Simulation summary

r2SCAN meta-GGA predicts that the ordered Ge0.4375Si0.5625(001) surface (space group #6) (Ge2Si2 termination above GeSi3, Ge3Si, GeSi3, Ge2Si2 and GeSi3) has a work function Φ of 5.04 eV.
r²SCAN+rVV10 predicts that the Ba3Ge2N2(001) surface (space group #11) (BaGe termination above N) has a work function Φ of 2.37 eV.
r2SCAN meta-GGA gives the Fe6CoSi(101) surface (space group #123) (a half layer of Fe termination above CoSi) a work function Φ of 4.32 eV.
r²SCAN+rVV10 predicts that the V2S(001) surface (space group #129) (S termination above V) has a work function Φ of 4.44 eV.